Simulation summary

- cristobalite-like GeSe2 in I-42d, substitutional Rh on the Ge site (Rh_Ge): DD-RSH-CAM r_min(Rh–Se), charge state q = -3 2.38 Å, magnitude of the Rh displacement from its lattice site for defect charge -3 0.59 Å